{"formula": "cubic Al3BN4", "sg": "P-43m", "xc": "PET-OMat-S (machine-learned potential)", "energy of mixing from BN and AlN in the F-43m structure [meV/atom]": 217.9}